Within r2SCAN+D4, GeB2O3F2 [P31m] is found to have a heat of formation of -2.46 eV per atom.

the potassium nickel iodide K$_{2}$NiI$_{6}$ [P4/mnc] was studied in r2SCAN+rVV10, where its heat of formation equals -0.76 eV per atom.

the rubidium barium palladium sulfide RbBaPdS$_{7}$ [Cm] was studied in r2SCAN+rVV10, where its heat of formation equals -0.84 eV per atom.

Within r2SCAN+rVV10, Sr3AlSb3 [Pnma] is found to have a heat of formation of -1.06 eV per atom.